{"compound": "CsTlGeOS2", "space_group": "C2/m", "method": "r2SCAN+rVV10", "average QTAIM charge of Cs [e]": 0.83, "average QTAIM charge of Tl [e]": 0.58, "average QTAIM charge of Ge [e]": 1.83, "average QTAIM charge of O [e]": -1.29, "average QTAIM charge of S [e]": -0.98}
{"compound": "HfCoSi", "space_group": "Pnma", "method": "DFT (r2SCAN)", "remark": "metallic, and in good metals electrons carry most of the heat", "bulk-to-shear modulus ratio": 1.71, "longitudinal elastic wave velocity (v_l) [km s⁻¹]": 5.61, "transverse speed of sound [km s⁻¹]": 3.21, "average acoustic velocity [km s⁻¹]": 3.57, "T_D [K]": 437, "lower limit of lattice thermal conductivity [W m-1 K-1]": 1.1}
{"compound": "Rb3Ac2PuS6", "space_group": "C2/m", "method": "r2SCAN+rVV10", "electron occupation of the 5f subshell per plutonium atom": 5.3, "occupied Pu 5f band center relative to the valence band maximum [eV]": -0.57, "electron occupation of the 3p subshell per sulfur atom": 4.8, "occupied S 3p band center relative to the valence band maximum [eV]": -2.40}
{"compound": "V5O12", "space_group": "P2_1/c", "method": "r2SCAN+U", "electron occupation of the 3d subshell per vanadium atom": 2.9, "occupied V 3d band center relative to the valence band maximum [eV]": -4.57, "electron occupation of the 2p subshell per oxygen atom": 4.7, "occupied O 2p band center relative to the valence band maximum [eV]": -3.68}
{"compound": "ZrPdCuAl", "space_group": "F-43m", "method": "DFT (r2SCAN)", "electron occupation of the 3p subshell per aluminum atom": 2.6, "DOS-weighted average of E − E_F over occupied Al 3p states [eV]": -2.97}
{"compound": "Mg6IrBi2", "space_group": "Immm", "method": "r2SCAN+rVV10", "perceptual lightness L*": 69, "CIELAB a* (+ red, − green)": -5, "b*": -14, "CIELAB chroma": 15}
{"compound": "Hf3ZrPt12", "space_group": "P4/mmm", "method": "DFT (r2SCAN)", "average QTAIM charge of Hf [e]": 2.01, "average QTAIM charge of Zr [e]": 1.97, "average QTAIM charge of Pt [e]": -0.67}
{"compound": "Mg8IrSn2", "space_group": "Immm", "method": "DFT (r2SCAN)", "unscreened Drude plasma energy [eV]": 3.86, "minimum unscreened ħω_p over polarizations [eV]": 3.55, "lowest volume plasmon energy E_p [eV]": 12.62, "fraction of incident sunlight absorbed by an opaque specimen [%]": 40, "daylight transmission at 10 nm thickness [%]": 11, "width of the hyperbolic frequency range [eV]": 0.00}
{"compound": "CoNi3Ir2", "space_group": "Fddd", "method": "DFT (r2SCAN)", "saturation magnetization [T]": 0.86, "spin polarization P at the Fermi energy [%]": -27}
{"compound": "CsBiS2", "space_group": "R-3m", "method": "r2SCAN+rVV10 shifted to the HSE06 gap", "calculated absorption threshold measured from the band-gap energy [eV]": 0.72, "direct absorption edge (α = 10 μm⁻¹) [eV]": 3.01, "direct absorption coefficient at 589 nm [per μm]": 0.00, "photovoltaic efficiency limit of a 0.5 μm film from direct optical transitions [%]": 7.8}
{"compound": "ullmannite-type IrSbSe", "method": "DFT (r2SCAN)", "shortest Ir–Se bond length [angstrom]": 2.57, "shortest Ir–Sb bond length [angstrom]": 2.61}
{"compound": "FeRh8Pt2", "space_group": "C2/m", "method": "DFT (r2SCAN)", "shear modulus of elasticity [GPa]": 135, "modulus of elasticity in tension [GPa]": 345, "Poisson's coefficient ν": 0.28, "ρ [g/cm³]": 13.8, "bulk modulus [GPa]": 266, "universal elastic anisotropy index": 0.37}
{"compound": "Cs3Ca2PaS6", "space_group": "C2/m", "method": "r2SCAN+rVV10 shifted to the HSE06 gap", "long-wavelength index of refraction": 2.10, "electronic dielectric constant": 4.40, "real part of the complex refractive index at 589 nm": 2.18, "long-wavelength birefringence": 0.024, "optical birefringence at 589 nm": 0.032, "ν_d": 16}
{"compound": "Y2MgSnO6", "space_group": "R3", "method": "DFT (r2SCAN)", "shortest Sn–O bond length [angstrom]": 2.04, "shortest Mg–O bond length [angstrom]": 2.06, "shortest Y–O bond length [angstrom]": 2.23}
{"compound": "Ba2PdZn3Ge4", "space_group": "P-4m2", "method": "DFT (r2SCAN)", "electron occupation of the 5p subshell per barium atom": 6.0, "DOS-weighted average of E − E_F over occupied Ba 5p states [eV]": -13.32, "electron occupation of the 4d subshell per palladium atom": 9.4, "DOS-weighted average of E − E_F over occupied Pd 4d states [eV]": -3.01, "electron occupation of the 3d subshell per zinc atom": 10, "DOS-weighted average of E − E_F over occupied Zn 3d states [eV]": -7.43}
{"compound": "LaPdAlN", "space_group": "P4/nmm", "method": "DFT (r2SCAN)", "Re(ε) at 633 nm": 0.42, "imaginary part of the dielectric constant at a wavelength of 633 nm": 5.9}
{"compound": "HfRhIn", "space_group": "P-62m", "method": "DFT (r2SCAN)", "formation energy [eV per atom]": -0.67}
{"compound": "Pt13In9", "space_group": "C2/m", "method": "DFT (r2SCAN)", "volume [Å^3/atom]": 17.7}
{"compound": "FrCrF4", "space_group": "P-62m", "method": "r2SCAN+U shifted to the HSE06 gap", "direct absorption edge (α = 1 μm⁻¹) [eV]": 6.24, "calculated absorption threshold measured from the band-gap energy [eV]": 1.21, "direct absorption edge (α = 10 μm⁻¹) [eV]": 6.88, "direct absorption coefficient at 589 nm [per μm]": 0.00, "photovoltaic efficiency limit of a 0.5 μm film from direct optical transitions [%]": 0.0}
{"compound": "Rb3Ag(PO4)2", "space_group": "P-1", "method": "r2SCAN + SOC", "valence-band spin splitting [meV]": 0.00, "spin-splitting parameter α of the valence band [eV Å]": 0.00, "SOC-induced conduction-band spin splitting [meV]": 0.00, "spin-splitting parameter α of the conduction band [eV Å]": 0.00}
{"compound": "PdCrO4", "space_group": "C2/c", "method": "DFT (r2SCAN)", "r²SCAN bandgap excluding SOC [eV]": 1.30}
{"compound": "AgIn12Bi3", "space_group": "P4/mmm", "method": "DFT (r2SCAN)", "DOS at the Fermi level [per eV per atom]": 0.42}
{"compound": "Rb3CeY2S6", "space_group": "C2/m", "method": "r2SCAN+rVV10", "depth of the opposite-spin VBM below the overall VBM [eV]": 1.97, "spin splitting between the conduction band edges [eV]": 0.06}
{"compound": "Cs2HgO2", "space_group": "I4/mmm", "method": "r2SCAN+rVV10", "bulk-to-shear modulus ratio": 2.86, "longitudinal elastic wave velocity (v_l) [km s⁻¹]": 2.63, "transverse speed of sound [km s⁻¹]": 1.28, "average acoustic velocity [km s⁻¹]": 1.44, "T_D [K]": 143, "lower limit of lattice thermal conductivity [W m-1 K-1]": 0.32}